Computed values

* GaCr(BO$_{3}$)$_{2}$ (11$\bar{2}$0) surface (R$\bar{3}$, #148), O termination above 2 O, from the bulk band edges: HSE06 ionization potential 8.51 eV
* Y$_{4}$MgAg$_{2}$Zn (11$\bar{2}$0) surface (R$\bar{3}$m, #166), Y$_{4}$MgAg$_{2}$Zn termination above Y$_{4}$MgAg$_{2}$Zn: r²SCAN workfunction 3.48 eV
* Dy2ZnS4 (Pnma), Ni on Zn's site, in the growth that favours it most: r²SCAN with HSE06 band edges energy of defect formation with the Fermi level at the gap centre 0.34 eV
* AgGaGeS$_{4}$ (I$\bar{4}$, #82), magnesium atom occupying a gallium lattice site (Mg$_{Ga}$), in the growth that favours it most: r²SCAN with HSE06 band edges (remark: further charges may be stable) ΔE$_{f}$(q = +1) with the Fermi energy at the VBM 1.48 eV, ΔE$_{f}$(q = 0) with the Fermi energy at the VBM 1.35 eV, ΔE$_{f}$(q = -1) with the Fermi energy at the VBM 1.92 eV
* ZnInGaO4 (R3m), Ir on In's site: r²SCAN with HSE06 band edges zero-phonon line (ZPL) for hole capture at q = 0 1.94 eV, lattice reorganization energy λ (h⁺ capture, initial q = 0) 0.69 eV, mean phonon energy ħω for hole capture at q = 0 61 meV, lower limit on the Huang–Rhys factor for hole capture by a center of charge 0 11.2, classical barrier for nonradiative hole capture in charge state 0 0.57 eV, free-to-bound emission peak (radiative hole capture, initial q = 0) 1.25 eV
* wurtzite GaN (P63mc), Al on Ga's site next to S on N's site: HSE06 net magnetic moment of the defect with charge +1 0 μB
* NiRh$_{2}$Se$_{4}$ (100) surface (C2/m, #12), 2 Se termination above Rh and, on the other side, Ni termination above 2 Se: r²SCAN average surface energy 0.63 J/m^2, mean tensile surface stress averaged over in-plane directions 1.4 N/m
* triclinic Ag$_{2}$Mo$_{2}$O$_{7}$ (010) surface, 2 O termination above O, from the bulk band edges: r²SCAN ionization potential 6.12 eV
* Ti$_{2}$Si$_{2}$O$_{7}$ (001) surface (C2/m, #12), O termination above Si and, on the other side, Si termination above O: r²SCAN+U average surface energy 1.91 J/m^2, energy of filled surface states above the top of the valence band 0.32 eV, unoccupied surface-state depth (E$_{c}$ − E$_{ss}$) 0.80 eV, mean tensile surface stress averaged over in-plane directions 1.6 N/m
* γ-Ge$_{3}$N$_{4}$ (Fd$\bar{3}$m, #227), chromium atom occupying a germanium lattice site (Cr$_{Ge}$), site 8a at 0.12 0.12 0.12, in equilibrium with the phases into which the crystal would decompose: r²SCAN with HSE06 band edges (remark: further charges may be stable) ΔE$_{f}$(q = +2) with the Fermi energy at the VBM -0.76 eV, ΔE$_{f}$(q = +1) with the Fermi energy at the VBM 0.47 eV, ΔE$_{f}$(q = 0) with the Fermi energy at the VBM 1.68 eV, ΔE$_{f}$(q = -1) with the Fermi energy at the VBM 4.35 eV, ΔE$_{f}$(q = -2) with the Fermi energy at the VBM 7.77 eV, ΔE$_{f}$(q = -3) with the Fermi energy at the VBM 11.85 eV
* Rb4Mg3H10 (Cmce), Ba on Rb's site, site 8f at 0 0.04 0.36: r²SCAN with HSE06 band edges (remark: further charges may be stable) number of unpaired spins in charge state +1 0.00, number of unpaired spins in charge state 0 1
* Ag$_{3}$VSe$_{3}$S (R3m, #160), fluorine atom occupying a selenium lattice site (F$_{Se}$): r²SCAN+rVV10 with HSE06 band edges (+/0) defect level above the top of the valence band 0.11 eV, (+/0) defect level below the bottom of the conduction band 1.44 eV